Computed values

Mg₅CrRh₆ (Immm) by r2SCAN => compression modulus 138 GPa